free-standing ZrO2 slab (parent phase: polar orthorhombic Pca21, orientation: (001), cation layers: 6), polar axis c, 1×2 cell, with 2 × (OH⁻ added on the positive face and H⁺ added on the negative face), doped with 2 In for Zr and 1 O vacancy per 53 Å² cell, dopants in the outermost cation layer at the polarization's negative face by r²SCAN on r²SCAN+rVV10 geometries (remark: not checked against measurements) -> solution energy (taking up bixbyite In2O3 and giving off monoclinic ZrO2) -0.100 eV per In
unsupported ultrathin film of rutile-phase TiO2 (P42/mnm) consisting of 6 cation planes parallel to (110), 2×1 cell, bare, doped with 2 In for Ti and 1 O vacancy per 38 Å² cell, dopants in the middle layers by PBEsol on r²SCAN+rVV10 geometries (remark: not checked against measurements) -> solution energy (taking up bixbyite In2O3 and giving off rutile TiO2) 1.259 eV per In, magnitude of the change on doping in the vacuum-level step 0.22 eV
m-Hf0.5Zr0.5O2 (001) slab in vacuum (P21/c, 6 cation layers), Hf and Zr in alternate planes, 2×1 cell, bare, doped with 2 In for Hf and 1 O vacancy per 53 Å² cell, dopants in the outermost cation layer at the face with the lower vacuum level before doping by r²SCAN+rVV10 (remark: not checked against measurements) -> solution energy (taking up bixbyite In2O3 and giving off monoclinic HfO2) 0.000 eV per In, change on doping in the vacuum-level step (face with the higher vacuum level before doping minus face with the lower vacuum level before doping) 0.06 eV